Simulation summary

formula & space group & theory & density [g/cm³] & energy above competing phases [meV/atom] & cohesive energy [eV/atom] \\
\hline
RhTe6Cl3 & R-3c, No. 167 & r²SCAN+rVV10 & 5.58 & -20 & 2.97 \\